First-principles data

Pca2₁ Hf₀.₅Zr₀.₅O₂ with 12.5% La on cation sites, compensated by vacancies on 3.12% of O sites, 0 GPa, Hf₁₄Zr₁₄La₄O₆₂ quasirandom supercell, single configuration, single domain, 1-axis on the long axis, 3-axis on the polarization vector as defined from cubic fluorite
functional: LDA
remark: not checked against measurements
piezoelectric constant d31: 1.4 pm/V
piezoelectric constant d32: -5.0 pm/V
piezoelectric constant d15: 2.9 pm/V
piezoelectric constant d24: 8.5 pm/V

Pca2₁ ZrO₂ with 18.8% Lu on cation sites, compensated by vacancies on 4.69% of O sites, 0 GPa, Zr₂₆Lu₆O₆₁ quasirandom supercell, single configuration, single domain, 1-axis on the long axis, 3-axis on the polarization vector as defined from cubic fluorite
functional: HSE06
remark: not checked against measurements; the polar phase is strongly distorted
piezoelectric constant d31: 2.5 pm/V
piezoelectric constant d32: -3.4 pm/V
piezoelectric constant d15: 2.5 pm/V
piezoelectric constant d24: 8.2 pm/V

Hf₀.₅Zr₀.₅O₂ in the polar orthorhombic Pca2_1 structure with Gd replacing 6.25% and Sc replacing 6.25% of the cations, charge-balanced by vacancies on 3.12% of the O sites, 0 GPa, Hf₁₄Zr₁₄Gd₂Sc₂O₆₂ quasirandom supercell, single configuration, single domain, 1-axis on the long axis, 3-axis on the polarization vector as defined from cubic fluorite
functional: r2SCAN+rVV10
remark: not checked against measurements; the polar phase is strongly distorted
piezoelectric constant d31: 4.1 pm/V
piezoelectric constant d32: -2.4 pm/V
piezoelectric constant d15: 6.1 pm/V
piezoelectric constant d24: 14.4 pm/V

polar o-ZrO₂ co-doped on the cation sublattice with Sr (6.25%) and Mo (6.25%), 0 GPa, Zr₂₈Sr₂Mo₂O₆₄ quasirandom supercell, single configuration, single domain, 1-axis on the long axis, 3-axis on the polarization vector as defined from cubic fluorite
functional: r2SCAN
remark: not checked against measurements; the polar phase is strongly distorted; uncertain, as one strain is very soft
piezoelectric constant d31: -38.4 pm/V
piezoelectric constant d32: -19.7 pm/V
piezoelectric constant d15: -11.1 pm/V
piezoelectric constant d24: 25.3 pm/V